With GGA-PBEsol, we obtain for Sc$_2$RuZn$_2$ (I4/mmm) a formation energy of -0.42 eV per atom. With GGA-PBEsol, we obtain for LuHOSe (P2$_1$/m) a formation energy of -1.96 eV per atom. With PET-OMAD-S (machine-learned potential), we obtain for Ga$_6$AlInAs$_7$Sb (Cm) a formation energy of -0.27 eV per atom. Calculations on Sr$_2$CaMgCl$_8$ (Immm) with SevenNet-0 (machine-learned potential) yield a formation energy of -2.36 eV per atom. With LDA, we obtain for InGa$_3$Al$_4$Sb$_7$As (P1) (remark: doubtful: it includes the strain energy of another functional's geometry) a formation energy of -0.15 eV per atom. With r²SCAN, we obtain for CoRu3Cu2Al6 (I4mm) a formation energy of -0.59 eV per atom. With r²SCAN, we obtain for UAsTe (P4/nmm) a formation energy of -1.02 eV per atom. Calculations on BaSr$_3$La$_4$N$_4$Se$_4$ (P1) with SOGGA (remark: doubtful: it includes the strain energy of another functional's geometry) yield a formation energy of -1.55 eV per atom. With rVV10, we obtain for CaS2C2O6F6 (R-3) a formation energy of -1.76 eV per atom. With r2SCAN+SOC, we obtain for Pb$_2$Sn$_2$HgS$_5$ (Cm) (remark: doubtful: it includes the strain energy of another functional's geometry) a formation energy of -0.44 eV per atom. With MS1, we obtain for SrBiVO$_5$ (P$\bar{1}$) (remark: doubtful: it includes the strain energy of another functional's geometry) a formation energy of -2.39 eV per atom. Calculations on CPb3 (Pmmn) with r²SCAN yield a formation energy of 0.79 eV per atom. Calculations on Cu2ZnSnSeTe3 (Cm) with r2SCAN+D3(BJ)-ATM yield a formation energy of -0.30 eV per atom. Calculations on Ca$_3$Hg$_2$P$_4$ (C2/m) with LDA (remark: doubtful: it includes the strain energy of another functional's geometry) yield a formation energy of -0.75 eV per atom. Calculations on Ta2Mo (P4/nmm) with r²SCAN yield a formation energy of -0.08 eV per atom. With rVV10, we obtain for ScAgZnAl (F$\bar{4}$3m) (remark: doubtful: it includes the strain energy of another functional's geometry) a formation energy of -0.31 eV per atom. Calculations on W$_4$TeS$_7$ (Pm) with r2SCAN+D3(BJ) yield a formation energy of -0.74 eV per atom. Calculations on WIr$_2$Al (P4/mmm) with r2SCAN+SOC (remark: doubtful: it includes the strain energy of another functional's geometry) yield a formation energy of -0.64 eV per atom. Calculations on TaCrAlC (P6$_3$mc) with r2SCAN-L (remark: doubtful: it includes the strain energy of another functional's geometry) yield a formation energy of -0.30 eV per atom. Calculations on Hf$_2$SiAsTe$_2$ (P$\bar{4}$m2) with PET-OMAD-S (machine-learned potential) (remark: doubtful: it includes the strain energy of another functional's geometry) yield a formation energy of -0.80 eV per atom. With HSE, we obtain for MnCu$_5$Ge$_2$ (Amm2) (remark: not the ground state) a formation energy of -0.04 eV per atom. Calculations on CoNiPtCu4 (C2/c) with r²SCAN (remark: doubtful: it includes the strain energy of another functional's geometry) yield a formation energy of 0.01 eV per atom. With GGA-PBEsol, we obtain for LaSc$_2$In$_3$ (P4/mmm) a formation energy of -0.50 eV per atom. With r2SCAN+D3(BJ), we obtain for Al$_5$GaS$_6$ (Cm) a formation energy of -0.98 eV per atom. Calculations on Ti$_3$Rh$_6$Fe$_2$Co (C2/m) with GGA-PBEsol yield a formation energy of -0.49 eV per atom. Calculations on CaCuBi (Pnma) with GGA-PBEsol yield a formation energy of -0.49 eV per atom. With OFR2, we obtain for Mg$_3$Au$_2$Zn (P4/mmm) (remark: doubtful: it includes the strain energy of another functional's geometry) a formation energy of -0.41 eV per atom. With HSE, we obtain for Ti$_2$Pt$_2$AlSb (I$\bar{4}$2d) a formation energy of -1.07 eV per atom. With LDA, we obtain for Ca$_4$HfPtO$_8$ (P2/m) (remark: doubtful: it includes the strain energy of another functional's geometry) a formation energy of -3.06 eV per atom. Calculations on KTl2AgH4 (Imm2) with GGA-PBEsol yield a formation energy of 0.13 eV per atom. With OFR2, we obtain for Co4Zn (I4/m) (remark: doubtful: it includes the strain energy of another functional's geometry) a formation energy of 0.04 eV per atom. With r2SCAN+SOC, we obtain for InAlPSb (P2$_1$/m) a formation energy of -0.15 eV per atom.